DFT results

C on Si's site with added H (charge -1; 3.0 Å into the Si0.75Ge0.25 from the Si0.75Ge0.25/SiO2 interface at the channel's upper face; nearest its centre are C at 0.6 Å, H at 0.6 Å and Si at 2.1 Å) in a stack of HfO2/SiO2/Si0.75Ge0.25(001) (channel strained to Si) was studied in PBEsol on HSE06 geometries (remark: atoms' shifts narrowly missed their lab check; one small model of the interface; the alloy is an ordered stand-in), where its defect-induced initial-state Si 2p CLS of a single atom at 4.2 Å from the centre of the defect equals -0.43 eV and its defect-induced initial-state Ge 2p CLS of a single atom at 4.4 Å from the centre of the defect equals -0.35 eV.